{"compound": "quartz (SiO2)", "space_group": "#154", "system": "C dopant on a Si site complexed with the Cu interstitial, charge +2, spin 1/2, about C1 symmetry, nucleus: Cu with 3 O at 1.80 to 2.14 Å and 1 Si at 2.61 Å, part of the defect and with the most spin", "method": "DD-PBE0 on HSE06 geometries", "remark": "transition-metal guests' couplings missed their lab check; much of the isotropic part may be the PAW potential's error; the orbital term is left out, and may be large", "⁶³Cu isotropic hyperfine constant [MHz]": 404}
{"compound": "rutile TiO2", "space_group": "P42/mnm", "system": "Cu on Ti's site, charge -1, spin 1, about D2h symmetry, nucleus: Cu with 6 O at 1.99 Å, part of the defect and with the most spin", "method": "DD-PBE0 on HSE06 geometries", "remark": "transition-metal guests' couplings missed their lab check; much of the isotropic part may be the PAW potential's error; the orbital term is left out, and may be large", "⁶³Cu isotropic hyperfine constant [MHz]": -232}
{"compound": "monoclinic Ga2O3", "system": "Cu dopant on a Ga site, charge +1, spin 3/2, on the Ga site with 6 O at a mean 2.00 Å, about Cs symmetry, nucleus: Cu with 6 O at 1.94 to 2.03 Å, part of the defect and with the most spin", "method": "DD-PBE0 on HSE06 geometries", "remark": "transition-metal guests' couplings missed their lab check; much of the isotropic part may be the PAW potential's error; the orbital term is left out, and may be large", "⁶³Cu isotropic hyperfine constant [MHz]": -212}
{"compound": "HfZrO4", "space_group": "Pc", "system": "Cu on Hf's site, polar orthorhombic phase, Hf and Zr in alternate (001) planes, charge +2, spin 3/2, about C1 symmetry, nucleus: Cu with 4 O at 1.80 to 1.87 Å, part of the defect, 2.78 Å from the atom with the most spin", "method": "DD-PBE0 on HSE06 geometries", "remark": "transition-metal guests' couplings missed their lab check; a lower, rearranged state exists", "⁶³Cu isotropic hyperfine constant [MHz]": -5.10, "⁶³Cu anisotropic HFCC T with A∥ = A_iso + 2T [MHz]": 1.27}
{"compound": "wurtzite ZnO", "space_group": "#186", "system": "Cu dopant on a Zn site complexed with an O-site vacancy, charge +2, spin 1/2, about Cs symmetry, nucleus: Cu with 3 O at 1.85 to 1.89 Å, part of the defect and with the most spin", "method": "HSE06", "remark": "transition-metal guests' couplings missed their lab check; much of the isotropic part may be the PAW potential's error; the orbital term is left out, and may be large", "⁶³Cu isotropic hyperfine constant [MHz]": -247}
{"compound": "α-Al2O3", "space_group": "R-3c", "system": "interstitial Cu, charge +2, spin 1/2, about Ci symmetry, nucleus: Cu with 6 O at 1.93 to 2.06 Å and 2 Al at 2.25 Å, part of the defect and with the most spin", "method": "PBEsol on HSE06 geometries", "remark": "transition-metal guests' couplings missed their lab check; much of the isotropic part may be the PAW potential's error; the orbital term is left out, and may be large", "⁶³Cu isotropic hyperfine constant [MHz]": -192}
{"compound": "4H-SiC", "space_group": "#186", "system": "Cu dopant on a Si site, 4H polytype, charge 0, spin 3/2, on the hexagonal site of Si, about C3v symmetry, nucleus: Cu with 4 C at 2.01 to 2.02 Å, part of the defect and with the most spin", "method": "HSE06", "remark": "transition-metal guests' couplings missed their lab check; much of the isotropic part may be the PAW potential's error; the orbital term is left out, and may be large", "⁶³Cu isotropic hyperfine constant [MHz]": -159}
{"compound": "diamond cubic Si", "space_group": "Fd-3m", "system": "Cu on Si's site, charge 0, spin 1/2, about Cs symmetry, nucleus: Cu with 4 Si at 2.28 to 2.37 Å, part of the defect, 2.37 Å from the atom with the most spin", "method": "DD-PBE0 on HSE06 geometries", "remark": "transition-metal guests' couplings missed their lab check; not the lowest state that a search found; not HSE06's ground state; may be spin-contaminated; sensitive to the k-mesh; much of the isotropic part may be the PAW potential's error; rough, as it's sensitive to the k-mesh; the orbital term is left out, and may be large", "⁶³Cu isotropic hyperfine constant [MHz]": -51.9}